Q: What does optB88-vdW//r2SCAN+rVV10 give for the reaction [C4H9S]* + HfCl4 → Cl* + [C4H9S]HfCl3 at a full inhibitor layer of butanethiol (bound by BuSH + NH2* → C4H9S* + NH3; 3.8 per nm²) on aminated monoclinic HfO2(001) surface with 3.8 NH2 and 3.8 OH groups per nm² (all in bridging sites) (1.06 nm² cell) (remark: not checked against measurements; the slab has a lower form)?
A: The reaction energy (from the separated reactants to the separated products) is 0.93 eV.

Task: estimate the optB88-vdW//r2SCAN+rVV10 result for the reaction Mo(PhEt)(PhEt·H)* + H2 → MoH(PhEt)* + PhEt·H2 on a-Al2O3 (7.2 OH/nm²) bearing O-Mo(PhEt)(PhEt·H)* formed by O-H* + Mo(PhEt)2 → O-Mo(PhEt)(PhEt·H)* (2.22 nm² cell) (remark: not checked against measurements; one patch of a glass that a learned potential made; the slab has a lower form).
Answer: reaction energy (from the separated reactants to the adsorbed products) 0.65 eV, reaction energy (from the separated reactants to the separated products) 2.02 eV and desorption energy of the gaseous product 1.37 eV

Task: estimate the ωB97M-V//r2SCAN+rVV10 result for the reaction CoCp(CO)2 → Co(C5H5)(CO)* + CO (CoCp(CO)2 = dicarbonyl(cyclopentadienyl)cobalt) at a full inhibitor layer of acetic acid (bound by AcOH + OH* → C2H3O2* + H2O; 3.4 per nm²) on amorphous SiO2 with 4.1 OH/nm² (1.45 nm² cell) (remark: not checked against measurements; from a constrained structure, not a true saddle; one patch of a glass that a learned potential made; the slab has a lower form).
Answer: transition-state energy (relative to the separated reactants) 1.22 eV, activation barrier (from the adsorbed state) 1.95 eV and shift of the transition-state energy by the inhibitor (inhibited less uninhibited surface, each at its best site) 0.29 eV

Task: estimate the rev-vdW-DF2//r2SCAN+rVV10 result for WF6 adsorbed on a full inhibitor layer of aniline (bound by aniline → C6H6N* + ½ H2; 2.7 per nm²), less one molecule per cell, on clean (110) surface of tungsten (1.48 nm² cell) (remark: not checked against measurements).
Answer: molecular adsorption energy (negative if bound) -2.88 eV

Q: What does transition-state theory on r2SCAN+rVV10 give for the reaction O-H* + Ru(tmm)(CO)3 → O-Ru(CO)3(tmm·H)* (Ru(tmm)(CO)3 = tricarbonyl(trimethylenemethane)ruthenium) at a full inhibitor layer of pyridine (bound by pyridine → C5H4N* + H*; 2.0 per nm²) on native oxide of molybdenum, modeled as amorphous MoO3 with 4.1 OH per nm² (1.46 nm² cell, gas at 10 Pa) (remark: not checked against measurements; a structure isn't fully relaxed; from a constrained structure, not a true saddle; its electronic state is in doubt; one patch of a glass that a learned potential made; with estimated vibrations)?
A: The log10 of the reverse rate constant in s⁻¹ (250 °C) is 4.6.

Q: What does transition-state theory on rev-vdW-DF2//r2SCAN+rVV10 give for the reaction [C6H5N]H* + MoO2(acac)2 → [C6H5N]MoO(OH)(acac)2* (MoO2(acac)2 = bis(acetylacetonato)dioxomolybdenum) at a full inhibitor layer of aniline (bound by aniline → C6H6N* + ½ H2; 4.5 per nm²) on clean (100) surface of TiN (1.78 nm² cell, gas at 10 Pa) (remark: not checked against measurements; from a constrained structure, not a true saddle; its electronic state is in doubt; with estimated vibrations)?
A: The log10 of the rate constant of the reaction from the adsorbed state in s⁻¹ (250 °C) is -40.3.

Task: estimate the r2SCAN+rVV10 result for the reaction MoO2Cl2 → MoO2Cl* + Cl* at a full inhibitor layer of pyridine (bound by pyridine → C5H4N* + ½ H2; 4.2 per nm²), less one molecule per cell, on clean (111) surface of platinum (1.67 nm² cell).
Answer: Bader charge of the reacting Mo atom at the transition state 2.23 e and Bader charge of the reacting Cl atom at the transition state -0.57 e

Task: estimate the transition-state theory on optB88-vdW//r2SCAN+rVV10 result for HfCl4 adsorbed on a full inhibitor layer of 1,3-diisopropylimidazol-2-ylidene (bound by IiPr → C9H15N2* + ½ H2; 1.9 per nm²), less one molecule per cell, on clean (0001) surface of ruthenium (1.57 nm² cell, gas at 10 Pa) (remark: not checked against measurements; with estimated vibrations).
Answer: log10 of the equilibrium fractional coverage by the intact molecule, ignoring reactions (250 °C) 0.0

Task: estimate the transition-state theory on rev-vdW-DF2//r2SCAN+rVV10 result for MoO2Cl2 adsorbed on GaN(0001) with θ(OH) = 0.75 and θ(H2O) = 0.25 per top-layer Ga atom (1.05 nm² cell, gas at 10 Pa) (remark: not checked against measurements; includes a rearrangement of the surface; the polar slab has an unscreened field; the slab has a lower form).
Answer: log10 of the equilibrium fractional coverage by the intact molecule, ignoring reactions (250 °C) -4.9

Q: What does rev-vdW-DF2//r2SCAN+rVV10 give for the reaction Ge-H* + MoO2Cl2 → Ge-(MoO2Cl2·H)* on Si0.5Ge0.5(100)-2×1 surface with one hydrogen atom bonded to each end of every dimer (1.22 nm² cell) (remark: r2SCAN+rVV10 missed its lab check on barriers; one random arrangement of the alloy)?
A: The activation barrier (from the adsorbed state) is 0.86 eV and the transition-state energy (relative to the separated reactants) is 0.48 eV.

Task: estimate the transition-state theory on r2SCAN+rVV10 result for the reaction O-H* + MoCl5 → O-MoCl4* + HCl at a full inhibitor layer of trimethoxy(propyl)silane (bound by Si(nPr)(OMe)3 + H* → SiC5H13O2* + CH4O; 2.0 per nm²), less one molecule per cell, on amorphous WO3 slab with a surface OH density of 4.1 per nm², modeling the native oxide on tungsten (1.46 nm² cell, gas at 10 Pa) (remark: not checked against measurements; from a constrained structure, not a true saddle; one patch of a glass that a learned potential made; with estimated vibrations).
Answer: log10 of the net rate per site in s⁻¹, ignoring competing reactions (250 °C) -1.4, log10 of the net rate per site in s⁻¹, ignoring competing reactions (400 °C) -1.1 and log10 of the net rate per site in s⁻¹, ignoring competing reactions (550 °C) -0.9

Task: estimate the transition-state theory on ωB97M-V//r2SCAN+rVV10 result for the reaction MoCl5 → MoCl4* + Cl* on hydroxylated hexagonal La2O3(0001), with 10.0 OH per nm² (1.20 nm² cell, gas at 10 Pa) (remark: r2SCAN+rVV10 missed its lab check on sticking probabilities; a higher saddle may lie on the way; a lower path may exist; other bonds change too; the slab has a lower form; the surface has many forms, and lower ones may exist).
Answer: log10 of the reverse rate constant in s⁻¹ (250 °C) 9.0

Q: What does transition-state theory on optB88-vdW//r2SCAN+rVV10 give for the reaction N-H* + MoF6 → N-MoF5* + HF on θ-TaN(0001) (full NH layer at the lattice positions of the next N) (0.89 nm² cell, gas at 10 Pa) (remark: r2SCAN+rVV10 missed its lab check on sticking probabilities; its electronic state is in doubt)?
A: The log10 of the reverse rate constant in s⁻¹ (250 °C) is 0.9 and the log10 of the reaction probability per collision (250 °C) is -5.9.

Task: estimate the transition-state theory on HSE06-D3(BJ)//r2SCAN+rVV10 (no better than guessing on published processes) result for the initial uptake of (cyclopentadienyl)tris(dimethylamido)hafnium with no inhibitor on H:Si0.5Ge0.5(100)-2×1 (one H per dimer atom) vs a-SiO2 (4.1 OH nm⁻²) (precursor at 10 Pa) (remark: r2SCAN+rVV10 missed its lab check on sticking probabilities; first steps on ideal surfaces, not a film's selectivity; one patch of a glass that a learned potential made; the slab has a lower form; this approach missed its lab check on selectivity).
Answer: log10 of the uptake rate on H-terminated SiGe over that on SiO2 (150 °C) -1.3, log10 of the uptake rate on H-terminated SiGe over that on SiO2 (250 °C) -2.3 and log10 of the uptake rate on H-terminated SiGe over that on SiO2 (350 °C) -2.9

Task: estimate the transition-state theory on r2SCAN+rVV10 result for bis(ethylcyclopentadienyl)ruthenium adsorbed on a full inhibitor layer of thiophene (bound by thiophene → C4H3S* + ½ H2; 4.7 per nm²), less one molecule per cell, on clean (111) surface of copper (1.48 nm² cell) (remark: not checked against measurements; with estimated vibrations).
Answer: Arrhenius activation energy of molecular desorption (250 °C) 0.84 eV, log10 of the prefactor of molecular desorption in s⁻¹ (250 °C) 18.2, log10 of the rate constant of molecular desorption in s⁻¹ (150 °C) 8.2, log10 of the rate constant of molecular desorption in s⁻¹ (250 °C) 10.2 and log10 of the rate constant of molecular desorption in s⁻¹ (350 °C) 11.4

Task: estimate the rev-vdW-DF2//r2SCAN+rVV10 result for tricarbonyl(trimethylenemethane)ruthenium adsorbed on a full inhibitor layer of butylphosphonic acid (bound by BuPO3H2 + OH* → PC4H10O3* + H2O; 4.7 per nm²) on amorphous Ta2O5 with 4.7 OH per nm² (1.27 nm² cell) (remark: not checked against measurements; one patch of a glass that a learned potential made; the slab has a lower form).
Answer: molecular adsorption energy (negative if bound) -0.44 eV

Q: What does transition-state theory on optB88-vdW//r2SCAN+rVV10 give for H2O adsorbed on a full inhibitor layer of 3-hexyne (bound by hexyne + H* → C6H11*; 2.8 per nm²) on wurtzite CoO(0001) with 5.7 bridging OH per nm² (a model of cobalt's native oxide) (1.40 nm² cell, gas at 10 Pa) (remark: r2SCAN+rVV10 missed its lab check on layers' densities and losses; includes a rearrangement of the surface; this method nearly closes the oxide's gap)?
A: The log10 of the equilibrium fractional coverage by the intact molecule, ignoring reactions (250 °C) is -5.7.

Q: What does optB88-vdW//r2SCAN+rVV10 give for bis(ethylcyclopentadienyl)ruthenium adsorbed on a full inhibitor layer of butanethiol (bound by BuSH → C4H9S* + ½ H2; 6.5 per nm²) on clean (110) surface of NiAl (0.92 nm² cell) (remark: not checked against measurements; crowded by its periodic images)?
A: The molecular adsorption energy (negative if bound) is -0.96 eV.

Task: estimate the transition-state theory on r2SCAN+rVV10 result for bis(ethylcyclopentadienyl)ruthenium adsorbed on Ge(100)-(2×1), with one H on each dimer atom (1.28 nm² cell) (remark: not checked against measurements).
Answer: Arrhenius activation energy of molecular desorption (250 °C) 0.56 eV, log10 of the prefactor of molecular desorption in s⁻¹ (250 °C) 17.3, log10 of the rate constant of molecular desorption in s⁻¹ (150 °C) 10.6, log10 of the rate constant of molecular desorption in s⁻¹ (250 °C) 11.9 and log10 of the rate constant of molecular desorption in s⁻¹ (350 °C) 12.8

Q: What does RPBE//r2SCAN+rVV10 give for the reaction RuCpEt(CO)2 → Ru(C5H5)(CO)2* + Et* (RuCpEt(CO)2 = dicarbonyl(cyclopentadienyl)(ethyl)ruthenium) on disordered RuO2 layer on Ru(0001), with 3.8 OH per nm² (a model of ruthenium's native oxide) (1.57 nm² cell) (remark: not checked against measurements; its electronic state is in doubt; one patch of a glass that a learned potential made)?
A: The reaction energy (from the separated reactants to the adsorbed products, with the surface annealed) is 1.94 eV.

Task: estimate the optB88-vdW//r2SCAN+rVV10 result for MoO2Cl2 adsorbed on a full inhibitor layer of aniline (bound by aniline → C6H6N* + H*; 3.6 per nm²) on adsorbate-free (111) surface of CoSi2 whose outermost trilayer is Si-Co-Si (1.10 nm² cell) (remark: not checked against measurements).
Answer: molecular adsorption energy (negative if bound) -0.73 eV